Calculated properties

Crystal	Method	Length of the newly formed Zr–H bond in the first product [Å]	MBO of the newly formed Zr–H bond in product 1	q_Hirshfeld(Zr) in product 1 [e]	Length of the new hydrogen–chlorine bond in the second reaction product [Å]	Mayer bond order of the new H-Cl bond in the second product
gas-phase reaction ZrHCl3 + H2 → ZrH2Cl2 + HCl	ωB97X-D3(BJ)	1.83	0.97	0.67	1.28	0.99